Simulation summary

1. YGaSnSi in P4/mmm: DFT (PBEsol) elastic stiffness constant C33 113.0 GPa, elastic stiffness constant C44 34.21 GPa, ν (Hill average) 0.292, longitudinal sound velocity v_l (polycrystalline) 4.425 km s⁻¹, polycrystalline shear wave velocity 2.397 km s⁻¹, θ_D from the mean sound velocity 291.2 K
2. Cd2BO3F in R-3c: DFT (r2SCAN) elastic stiffness constant C33 66.17 GPa, elastic stiffness constant C44 1.76 GPa, ν (Hill average) 0.442
3. MnCoF6 (manganese cobalt fluoride) in R-3: DFT (PBEsol) elastic stiffness constant C33 114.5 GPa, elastic stiffness constant C44 58.46 GPa, largest single-site spin moment (m_max) 2.705 Bohr magnetons, ν (Hill average) 0.135, longitudinal sound velocity v_l (polycrystalline) 4.710 km s⁻¹, polycrystalline shear wave velocity 3.059 km s⁻¹
4. NbIrGe in P-42m: DFT (PBEsol) elastic stiffness constant C33 268.9 GPa, elastic stiffness constant C44 64.55 GPa, ν (Hill average) 0.345, longitudinal sound velocity v_l (polycrystalline) 5.026 km s⁻¹, polycrystalline shear wave velocity 2.447 km s⁻¹, θ_D from the mean sound velocity 312.3 K
5. SiSeS in P-4m2, lattice parameters set to GeSeS values: r2SCAN+D3(BJ) elastic stiffness constant C33 21.33 GPa, ν (Hill average) 0.195
6. BaAl2ZrO6 (barium aluminum zirconium oxide) in R-3: DFT (PBEsol) elastic stiffness constant C33 184.2 GPa, elastic stiffness constant C44 25.74 GPa, median energy of optical transitions 9.601 eV, ν (Hill average) 0.294, longitudinal sound velocity v_l (polycrystalline) 6.488 km s⁻¹, polycrystalline shear wave velocity 3.507 km s⁻¹
7. intermetallic Ba6NiZn in P-31c: DFT (PBEsol) elastic stiffness constant C33 23.32 GPa, elastic stiffness constant C44 6.64 GPa, ν (Hill average) 0.263, longitudinal sound velocity v_l (polycrystalline) 2.240 km s⁻¹, polycrystalline shear wave velocity 1.271 km s⁻¹, θ_D from the mean sound velocity 116.2 K
8. intermetallic Mn5Pd in P-62m: DFT (r2SCAN) elastic stiffness constant C33 513.9 GPa, elastic stiffness constant C44 117.3 GPa, ν (Hill average) 0.363, longitudinal sound velocity v_l (polycrystalline) 6.526 km s⁻¹, polycrystalline shear wave velocity 3.026 km s⁻¹, θ_D from the mean sound velocity 454.6 K
9. RbK4CuAs2 (rubidium potassium copper arsenide) in R-3m: hybrid DFT (HSE06) elastic stiffness constant C33 42.80 GPa, elastic stiffness constant C44 2.77 GPa, ν (Hill average) 0.324, longitudinal sound velocity v_l (polycrystalline) 3.059 km s⁻¹, polycrystalline shear wave velocity 1.560 km s⁻¹, θ_D from the mean sound velocity 164.0 K
10. intermetallic TiNbMo6 in P4/mmm: DFT (PBEsol) elastic stiffness constant C33 431.0 GPa, elastic stiffness constant C44 80.87 GPa, ν (Hill average) 0.322, longitudinal sound velocity v_l (polycrystalline) 6.299 km s⁻¹, polycrystalline shear wave velocity 3.226 km s⁻¹, θ_D from the mean sound velocity 431.4 K
11. 3R-AgAlO2: DFT (r2SCAN) elastic stiffness constant C33 510.3 GPa, elastic stiffness constant C44 16.98 GPa, ν (Hill average) 0.338
12. LiIn2BiSe2 in I-4m2: DFT (PBEsol) elastic stiffness constant C33 31.55 GPa, elastic stiffness constant C44 17.58 GPa, ν (Hill average) 0.321, longitudinal sound velocity v_l (polycrystalline) 2.963 km s⁻¹, polycrystalline shear wave velocity 1.523 km s⁻¹, θ_D from the mean sound velocity 164.5 K
13. TaPbSe2 (tantalum lead selenide) in P6_3/mmc: DFT (r2SCAN) elastic stiffness constant C33 150.8 GPa, elastic stiffness constant C44 7.12 GPa, ν (Hill average) 0.331
14. MgTe (magnesium telluride) in R3m: DFT (r2SCAN) elastic stiffness constant C33 62.32 GPa, elastic stiffness constant C44 11.62 GPa, ν (Hill average) 0.340, longitudinal sound velocity v_l (polycrystalline) 3.849 km s⁻¹, polycrystalline shear wave velocity 1.894 km s⁻¹, θ_D from the mean sound velocity 195.8 K
15. CuZrP2 (copper zirconium phosphide) in P4/nmm: DFT (PBEsol) elastic stiffness constant C33 230.2 GPa, elastic stiffness constant C44 64.53 GPa, ν (Hill average) 0.294, longitudinal sound velocity v_l (polycrystalline) 6.324 km s⁻¹, polycrystalline shear wave velocity 3.414 km s⁻¹, θ_D from the mean sound velocity 464.0 K
16. CaSe in P63/mmc: DFT (PBEsol) elastic stiffness constant C33 117.6 GPa, elastic stiffness constant C44 34.12 GPa, ν (Hill average) 0.239, longitudinal sound velocity v_l (polycrystalline) 4.964 km s⁻¹, polycrystalline shear wave velocity 2.907 km s⁻¹, θ_D from the mean sound velocity 325.1 K
17. AgCu2SbTe4 in I-42m: DFT (PBEsol) elastic stiffness constant C33 68.31 GPa, elastic stiffness constant C44 22.61 GPa, ν (Hill average) 0.358, longitudinal sound velocity v_l (polycrystalline) 3.489 km s⁻¹, polycrystalline shear wave velocity 1.641 km s⁻¹, θ_D from the mean sound velocity 179.7 K
18. intermetallic Ta4Mo3 in I4/mmm: DFT (PBEsol) elastic stiffness constant C33 379.3 GPa, elastic stiffness constant C44 57.16 GPa, ν (Hill average) 0.360, longitudinal sound velocity v_l (polycrystalline) 4.831 km s⁻¹, polycrystalline shear wave velocity 2.260 km s⁻¹, θ_D from the mean sound velocity 297.6 K
19. PdCuSn4 in P4/mmm, on the lattice of PdAgSn4: DFT (PBEsol) elastic stiffness constant C33 81.40 GPa, elastic stiffness constant C44 11.05 GPa, ν (Hill average) 0.389, longitudinal sound velocity v_l (polycrystalline) 3.188 km s⁻¹, polycrystalline shear wave velocity 1.361 km s⁻¹, θ_D from the mean sound velocity 159.8 K
20. SrPbH6 in R-3: DFT (PBEsol) elastic stiffness constant C33 123.1 GPa, elastic stiffness constant C44 7.53 GPa, ν (Hill average) 0.242, longitudinal sound velocity v_l (polycrystalline) 3.041 km s⁻¹, polycrystalline shear wave velocity 1.775 km s⁻¹, θ_D from the mean sound velocity 260.7 K
21. GeSi4C5 in P3m1, on the lattice of SnSi4C5: GFN1-xTB (tight binding) elastic stiffness constant C33 407.7 GPa, elastic stiffness constant C44 108.6 GPa, ν (Hill average) 0.218, longitudinal sound velocity v_l (polycrystalline) 10.08 km s⁻¹, polycrystalline shear wave velocity 6.052 km s⁻¹, θ_D from the mean sound velocity 879.1 K
22. intermetallic VRuMn2 in P4/mmm: DFT (PBEsol) (remark: not the ground state) elastic stiffness constant C33 187.5 GPa, elastic stiffness constant C44 81.55 GPa, largest single-site spin moment (m_max) 1.492 Bohr magnetons
23. YSc3O6 in R-3: DFT (PBEsol) elastic stiffness constant C33 197.8 GPa, elastic stiffness constant C44 59.81 GPa, ν (Hill average) 0.272, longitudinal sound velocity v_l (polycrystalline) 7.786 km s⁻¹, polycrystalline shear wave velocity 4.359 km s⁻¹, θ_D from the mean sound velocity 614.2 K
24. Sc4PtNi2Ga in R-3m: DFT (r2SCAN) elastic stiffness constant C33 187.2 GPa, elastic stiffness constant C44 41.95 GPa, ν (Hill average) 0.323, longitudinal sound velocity v_l (polycrystalline) 5.083 km s⁻¹, polycrystalline shear wave velocity 2.602 km s⁻¹, θ_D from the mean sound velocity 337.7 K